compound, space group, case, functional, remark, result, measured
monoclinic AlIn3S4, Pm, -, r2SCAN, doubtful: it relaxed to a cell whose proportions differ from the given one's by over 8%, hole effective mass mh* harmonically averaged over directions 0.818 mₑ; GH 18.77 GPa; Young's modulus (Voigt–Reuss–Hill average) 45.04 GPa; highest zone-center phonon frequency of the computed cell 424.2 cm-1; enthalpy of mixing ΔH_mix from the Pnnm end members InS and AlS 5.439 meV atom⁻¹; Poisson's ratio (Hill) 0.200, -
tetragonal Au5InGe, P4/mmm, "tin atom occupying an indium lattice site, 1 in 4", PET-OMat-S (machine-learned potential), -, ΔE_sub 0.21 eV, -
orthorhombic AgAl3AsPTe2, I212121, -, r2SCAN, -, hole effective mass mh* harmonically averaged over directions 0.669 mₑ; enthalpy of mixing ΔH_mix from the P-4m2 end members AgAl3As2Te2 and AgAl3P2Te2 0.637 meV atom⁻¹, -
TiMo3, Immm, "(010) surface, 6.6 Å film", HSE06, -, calculated E_gap 0.00 eV, -
orthorhombic MgSiN2, Pna21, "Be substituting for Mg, 1 in 8", HSE06, -, calculated widest gap in the density of states around EF 5.632 eV; calculated E_LUMO − E_HOMO 5.632 eV, undoped MgSiN2 (Pna21): band gap = 5.6 eV (X-ray emission and absorption)
rhombohedral MoPd3, R-3m, "(11-20) face, 6.9 Å film", r2SCAN, -, surface energy σ 2.02 J/m2, -
tetragonal TiVAl2, I4/mmm, "(100) face, 7.7 Å film", r²SCAN+D3(BJ)-ATM, -, surface energy σ 2.14 J/m2, -
Pt8PdAl2, C2/m, "(001) surface, 11.9 Å film", EAM (force field), -, surface energy σ 2.03 J/m2, -